r2SCAN+rVV10 run on interstitial C at the coincidence interface of Si-terminated CoSi2(111) with two sheets of graphene, most stable interstitial site that displaces no host atom, one solute atom per 1.10 nm², matched at 3:7 surface cells, rotated by 10.9°, graphene strained by 0.1% and 0.1% (remark: not checked against measurements; an idealized interface, with no sites tried inside the graphene; it's nearly two separate defects in one place) finished: segregation energy from its most stable form, which pushes one Co off its site into an interstice, in bulk CoSi2 (negative if bound) = -0.50 eV
r²SCAN run on interfacial boron interstitial in coincidence-matched CoSi2(111)/Ru(0001) with the CoSi2 slab terminated by Si, minimum-energy interstitial site, Γ = 1/(0.86 nm²), surface cells 7:13, twist θ = 5.2°, strain ε(Ru) = 2% and 2% (remark: not checked against measurements; an idealized interface, with no sites tried inside the Ru; it's nearly two separate defects in one place; it has slipped into the other material's first layer) finished: segregation energy from its most stable form, which pushes one Co off its site into an interstice, in bulk CoSi2 (negative if bound) = -1.12 eV